| formula | case | functional | remark | result |
|---|---|---|---|---|
| α-cristobalite SiO2(101) slab with a surface F density of 4.9 atoms/nm² | C atom (bonded to 3 H and Si; one of 2 alike) of intact adsorbed SiMe2(NMe2)2, coverage = 0.61/nm2 | r2SCAN+rVV10 | - | bond length C-H 1.09 Å; bond length C-Si 1.86 Å; height above the adsorbate-free surface's top heavy atom 2.7 Å |
| clean (101)-oriented anatase-type TiO2 surface | C atom (bonded to 3 H and Si; one of 3 alike) of intact adsorbed SiHMe3, coverage = 0.86/nm2 | r2SCAN+rVV10 | - | bond length C-H 1.09 Å; bond length C-Si 1.86 Å; height above the adsorbate-free surface's top heavy atom 3.4 Å |
| Ru(0001), with a full layer of H in fcc hollows | C atom (in a molecule with no bond to the surface; bonded to 3 H and C; one of 2 alike) of intact adsorbed Ru(EtCp)2, coverage 0.99 per nm² | r2SCAN+rVV10 | - | bond length C-H 1.09 Å; bond length C-C 1.53 Å; height above the adsorbate-free surface's top heavy atom 4.0 Å |
| bare W(110) | C atom (bonded to 3 H and C) of intact adsorbed butanal, coverage 0.88 per nm² | r2SCAN+rVV10 | - | bond length C-H 1.09 Å; bond length C-C 1.52 Å; height above the adsorbate-free surface's top heavy atom 4.3 Å |
| hydroxylated α-Al2O3(0001) (15.3 bridging OH/nm²) | C atom (in C4H10O2Sb; bonded to 3 H and C; one of 2 alike) of the adsorbed product of the step O-H* + Sb(OEt)3 → O-Sb(OEt)2* + EtOH, coverage = 0.73/nm2 | r2SCAN+rVV10 | the product may have lower forms | bond length C-H 1.09 Å; bond length C-C 1.52 Å; height above the adsorbate-free surface's top heavy atom 3.4 Å |
| a-HfO2 (6.7 OH/nm²) | C atom (in a molecule with no bond to the surface; bonded to 2 H and 2 C; one of 2 alike) of intact adsorbed 3-hexyne, coverage = 0.84/nm2 | r2SCAN+rVV10 | one small patch, and a learned potential made the glass | bond length C-H 1.10 Å; shortest bond length C-C 1.46 Å; longest bond length C-C 1.53 Å; height above the adsorbate-free surface's top heavy atom -0.1 Å |
| hydroxylated monoclinic ZrO2(-111), with 4.5 bridging OH per nm² | C atom (bonded to H, 2 C and Co; one of 5 alike) of intact adsorbed CoCp(CO)2, coverage 0.75 per nm² | r2SCAN+rVV10 | - | bond length C-H 1.08 Å; shortest bond length C-C 1.41 Å; longest bond length C-C 1.43 Å; bond length C-Co 2.09 Å; height above the adsorbate-free surface's top heavy atom 4.2 Å |
| AlN(10-10) with coadsorbed NH2 and H, one on each first-layer Al and N atom, respectively | C atom (in C5H5Mg; bonded to H, 2 C and Mg; one of 3 alike) of the adsorbed product of the step N-H* + MgCp2 → N-Mg(C5H5)* + CpH, coverage = 1.08/nm2 | r2SCAN+rVV10 | the product may have lower forms | bond length C-H 1.08 Å; shortest bond length C-C 1.42 Å; longest bond length C-C 1.43 Å; bond length C-Mg 2.30 Å; height above the adsorbate-free surface's top heavy atom 2.2 Å |
| pristine Mo(110) | C atom (in C10H9Ni; bonded to H and 2 C, and to Mo of the surface; one of 3 alike) of reacted NiCp2 (split into C10H9Ni (on Mo) and H (on Mo)), coverage = 0.89/nm2 | r2SCAN+rVV10 | other products may be lower | bond length C-H 1.08 Å; shortest bond length C-C 1.44 Å; longest bond length C-C 1.46 Å; bond length C-Mo (to the surface) 2.38 Å; height above the adsorbate-free surface's top heavy atom 2.5 Å |
| (2×2) adatom and rest-atom reconstruction of bare Si(111) | C atom (in CH3; bonded to 3 H, and to Si of the surface; one of 2 alike) of reacted InMe3 (split into CH3In (on Si) and 2 × CH3 (on Si)), coverage = 0.65/nm2 | r2SCAN+rVV10 | the real surface's full reconstruction is left out; other products may be lower | bond length C-H 1.09 Å; bond length C-Si (to the surface) 1.89 Å; height above the adsorbate-free surface's top heavy atom 0.8 Å |
| (0001)-oriented wurtzite-phase ZnO, surface-hydroxylated to 5.6 bridging OH groups/nm² | C atom (in C5H14NOSn; bonded to H, 2 C and Sn) of the adsorbed product of the step O-Sn(iPr)(NMe2)2* + H2O → O-Sn(iPr)(NMe2)(OH)* + HNMe2 (earlier: Sn(iPr)(NMe2)3 binds at O-H and loses NMe2 as HNMe2), coverage = 0.92/nm2 | r2SCAN+rVV10 | the slab has an unscreened polarization field; the product may have lower forms | bond length C-H 1.09 Å; shortest bond length C-C 1.52 Å; longest bond length C-C 1.53 Å; bond length C-Sn 2.16 Å; height above the adsorbate-free surface's top heavy atom 3.4 Å |
| bare Al(111) | C atom (in C4H10Ga; bonded to 3 H and C; one of 2 alike) of reacted GaEt3 (split into C4H10Ga (on Al) and C2H5 (on Al)), coverage 0.91 per nm² | r2SCAN+rVV10 | other products may be lower | bond length C-H 1.09 Å; bond length C-C 1.53 Å; height above the adsorbate-free surface's top heavy atom 4.0 Å |